- 2H-MoS2, pair made of C on the S site and C on the S site, 2H polytype, at the measured lattice, charge -2, atom: Mo with 2 C at 2.03 Å and 4 S at 2.39 Å, 2.0 Å from the defect: PBEsol ΔSCF on r²SCAN geometries (remark: such values missed their lab check, which had only other elements) Mo 3d core-level shift relative to the perfect crystal -1.19 eV